Simulation summary

GGA-PBEsol gives Li7Al [P-1] an average volume per atom of 18.0 Å³/atom.